Calculated properties

Crystal, Theory, Result
PdP2O6(010) covered by BeTe(100), r2SCAN+rVV10, shortest nearest-neighbor distance across the interface 1.49 angstrom
AlInN2(100) [wurtzite (11-20)] covered by B13C2(01-12), r2SCAN+rVV10, shortest nearest-neighbor distance across the interface 1.51 angstrom; interface dipole Δ 0.77 eV
InGaP2(100) [zincblende (110)] covered by Ru(0001), r2SCAN+rVV10, shortest nearest-neighbor distance across the interface 2.27 angstrom; interface dipole Δ 0.70 eV
P4132 Nb3Al2C(110) on F-43m InP(110), r2SCAN+rVV10, shortest nearest-neighbor distance across the interface 2.28 angstrom; interface dipole Δ -0.55 eV
YF3(010) covered by Pd(110), r2SCAN+rVV10, shortest nearest-neighbor distance across the interface 2.28 angstrom; interface dipole Δ 0.41 eV
Pmmn Ag3Sn(001) on I41/a NbO2(100), r2SCAN+rVV10, shortest nearest-neighbor distance across the interface 2.19 angstrom; interface dipole Δ 0.63 eV
Pnma Ru4Si3(001) on P-3m1 Pr2O2S(01-11), r2SCAN+rVV10, shortest nearest-neighbor distance across the interface 1.71 angstrom; interface dipole Δ 1.28 eV
monoclinic HfZrO4(001) [ferroelectric hafnia (100)] covered by V3Sb(100), r2SCAN+rVV10, shortest nearest-neighbor distance across the interface 1.91 angstrom; interface dipole Δ -0.89 eV
P-6m2 NbN(10-10) on I4/mmm SnF4(001), r2SCAN+rVV10, shortest nearest-neighbor distance across the interface 2.53 angstrom; interface dipole Δ -1.37 eV
Sr3V2O8(0001) covered by DyH2(111), r2SCAN+rVV10, shortest nearest-neighbor distance across the interface 2.27 angstrom; interface dipole Δ 2.31 eV
Cs2TeBr6(100) covered by cubic TaN(100), r2SCAN+rVV10, shortest nearest-neighbor distance across the interface 2.61 angstrom; interface dipole Δ -0.63 eV
AgCuS(010) covered by Ir(110), r2SCAN+rVV10, shortest nearest-neighbor distance across the interface 2.27 angstrom; interface dipole Δ -0.29 eV